{"formula": "HfTaSi", "sg": "Ima2", "xc": "r2SCAN+SOC", "formation energy [eV per atom]": -0.69}
{"formula": "TaW2B6", "sg": "R-3m", "case": "-1% uniaxial strain along [11-20]", "xc": "DFT (PBEsol)", "remark": "without LO-TO splitting", "highest zone-center phonon frequency [cm⁻¹]": 916}